{"formula": "Cd4SSeTe2", "sg": "I-42m", "xc": "HSE", "calculated largest gap near EF [eV]": 1.357, "calculated highest occupied to lowest unoccupied eigenvalue gap [eV]": 1.357}
{"formula": "Mn3Te8V", "case": "2D slab", "xc": "optB88-vdW", "DOS within ~0.4 eV of EF [states/eV per atom]": 0.568, "spin polarisation of the electronic states near the Fermi level [%]": 32.06, "maximum site-projected spin moment [Bohr magnetons]": 3.141}
{"formula": "Al2CuO4", "sg": "I41/amd", "case": "magnesium at the copper position (Mg_Cu), substituted fraction x = 1/4", "xc": "PBEsol+DMFT", "largest long-lived d-shell local moment in the paramagnetic state [Bohr magnetons]": 0.946, "largest instantaneous d-electron local moment [Bohr magnetons]": 0.975}
{"formula": "O4PtSn", "case": "neutral tin-site vacancy (V_Sn) in a sheet, 36-atom host supercell", "xc": "GGA-PBEsol", "remark": "doubtful", "WF [eV]": 7.3}
{"formula": "AlAu2Hf", "sg": "P63/mmc", "case": "(10-10) surface, thickness t = 7.6 Å", "xc": "HSE", "remark": "doubtful: it includes the strain energy of another functional's geometry", "surface formation energy [J/m2]": 1.8}
{"formula": "full-Heusler InNi2Zr", "case": "hafnium at the zirconium position (Hf_Zr), substituted fraction x = 1/8", "xc": "vdW-DF-cx", "DOS within ~0.4 eV of EF [states/eV per atom]": 0.740}
{"formula": "InLa2Pt2", "sg": "P4/mbm", "case": "(100) surface, thickness t = 11.8 Å", "xc": "PET-MAD-S 1.6 (machine-learned potential)", "surface formation energy [J/m2]": 1.2}
{"formula": "Mo8TaW2", "sg": "C2/m", "case": "(001) surface, thickness t = 11.9 Å", "xc": "r²SCAN", "surface formation energy [J/m2]": 3.5}
{"formula": "Co3Ni", "sg": "R-3m", "case": "(11-20) surface, thickness t = 7.3 Å", "xc": "GGA-PBEsol", "DOS within ~0.2 eV of EF [states/eV per atom]": 1.157, "spin polarisation of the electronic states near the Fermi level [%]": -76.15, "maximum site-projected spin moment [Bohr magnetons]": 1.897}
{"formula": "C5Y4", "sg": "Pbam", "case": "silicon at the carbon position (Si_C) (site 3 of 3), substituted fraction x = 1/20", "xc": "SOGGA", "DOS within ~0.4 eV of EF [states/eV per atom]": 0.330}
{"formula": "AgAu5O4", "sg": "C2/m", "xc": "MACE-MPA-0 (machine-learned potential)", "formation energy [eV atom⁻¹]": -0.1}
{"formula": "AsBaCu", "sg": "P213", "case": "calcium at the barium position (Ca_Ba), substituted fraction x = 1/16", "xc": "r²SCAN+rVV10", "calculated largest gap near EF [eV]": 0.896, "calculated highest occupied to lowest unoccupied eigenvalue gap [eV]": 0.896}
{"formula": "CdCu2GeS3Se", "sg": "Cm", "case": "(010) surface, thickness t = 11.7 Å", "xc": "HSE03", "calculated electronic band gap [eV]": 1.8}
{"formula": "IrMnMoSi", "sg": "F-43m", "case": "(110) surface, thickness t = 6.3 Å", "xc": "GGA-PBEsol", "remark": "doubtful", "DOS within ~0.2 eV of EF [states/eV per atom]": 0.855, "spin polarisation of the electronic states near the Fermi level [%]": 16.51, "maximum site-projected spin moment [Bohr magnetons]": 2.994}
{"formula": "In4Al4PAs7", "sg": "R3m", "case": "neutral In vacancy (site 1 of 4), 48-atom cell", "xc": "HISS", "calculated highest occupied to lowest unoccupied eigenvalue gap [eV]": 0.000}
{"formula": "C2TiZr2", "sg": "C2/m", "case": "(010) surface, thickness t = 4.7 Å", "xc": "LDA", "remark": "doubtful: it includes the strain energy of another functional's geometry", "surface formation energy [J/m2]": 2.1}
{"formula": "Hg5S3Se2", "sg": "C2", "case": "(100) surface, thickness t = 4.7 Å", "xc": "r²SCAN", "ionization energy [eV]": 6.0}
{"formula": "PtTeSe4", "sg": "P-1", "xc": "rVV10", "remark": "without LO-TO splitting", "highest-frequency Γ mode without LO–TO splitting [1/cm]": 201}
{"formula": "La2LuO6Sc", "sg": "P3m1", "xc": "r²SCAN+rVV10", "remark": "doubtful", "hole effective mass mh* harmonically averaged over directions [mₑ]": 2.396}
{"formula": "In4SSe3", "sg": "P1", "xc": "vdW-DF3-opt2", "remark": "doubtful: it includes the strain energy of another functional's geometry", "formation energy [eV atom⁻¹]": -0.5}
{"formula": "CaCo2B2N", "sg": "I4/mmm", "case": "(100) surface, 6.9 Å film", "xc": "rMS-RPBEl", "WF [eV]": 3.5}
{"formula": "Al2MoN2Zr3", "sg": "P3m1", "xc": "HSE", "DOS within ~0.4 eV of EF [states/eV per atom]": 0.338}
{"formula": "CoPdPt2Cu10", "sg": "Pm", "xc": "BLYP", "DOS within ~0.4 eV of EF [states/eV per atom]": 0.484, "spin polarisation of the electronic states near the Fermi level [%]": -30.29, "maximum site-projected spin moment [Bohr magnetons]": 1.507}
{"formula": "GeSeTe", "sg": "Pmm2", "case": "sheet, 2 layers", "xc": "LDA", "DOS within ~0.2 eV of EF [states/eV per atom]": 0.301}